First-principles data

Task: estimate the DFT (PBEsol) result for Mg1 Sm2 Y1 (P4mm).
Answer: ΔE_f -0.03 eV per atom

Task: estimate the HSE06 hybrid DFT result for Al1 As1 H1 Na1 (P6_3mc).
Answer: calculated density 2.789 g/cm³, avg. NN distance r_NN 2.056 Å, a-axis length 3.986 Å, cell length c 10.90 Å and mean bond length between the As site and its 3 nearest neighbours 2.449 Å

Task: estimate the DFT (PBEsol) result for Cu2 Hg1 Se2 Te2 Zr1 (Fmm2) ((100) biaxial strain, ε_∥ = +2%, ε_⊥ = 0).
Answer: energy relative to the unstrained structure 8.267 meV atom⁻¹ and average in-plane normal stress (+ tensile, − compressive) 2.405 GPa

Task: estimate the HSE06 hybrid DFT result for Hg1 Se2 Zn1 (I-42d).
Answer: computed energy band gap 0.94 eV

Task: estimate the r2SCAN meta-GGA result for Cd3 In2 S8 Zn2 (F222).
Answer: electron effective mass m* 0.18 m₀

Q: What does DFT (PBEsol) give for Co5 Si1 (P2/m) (remark: doubtful: it relaxed to a cell whose proportions differ from the given one's by over 8%)?
A: The near-Fermi-level density of states (DOS, window half-width ≈ 0.4 eV) is 1.268 states/eV per atom, the near-E_F spin polarization is -36.04 %, the highest phonon frequency at q = 0 for the cell used in the calculation is 345.1 cm⁻¹ and the largest local magnetic moment (spin contribution) is 1.337 μB.

Q: What does r2SCAN meta-GGA give for In2 S1 Te1 (R3m) (remark: without LO-TO splitting)?
A: The highest phonon wavenumber at q = 0 (without LO–TO splitting) is 171 cm⁻¹.

Task: estimate the PET-MAD-S 1.6+D3(BJ) (machine-learned potential) result for Ca1 P1 Zn1 (C2/m).
Answer: ΔE_f -0.90 eV per atom

Task: estimate the HISS+SOC result for N2 Se1 Th2 (P-3m1).
Answer: computed E_g^dir 2.876 eV

Q: What does DFT (PBEsol) give for Bi1 Ge1 Tb1 (Cmcm)?
A: The atomic volume is 24.7 A^3/atom.

Task: estimate the DFT (PBEsol) result for Se2 Sn7 Te5 (C2/m).
Answer: mean bond length between the Sn site and its 6 nearest neighbours 3.100 Å

Q: What does r²SCAN+rVV10 give for L12 MnPt3?
A: The net magnetic moment μ is 1.16 μ_B/atom.
In experiments on MnPt3 (Pm-3m), the saturation moment per atom is 1.01 μB (Cu3Au type, 0 K, ordered state).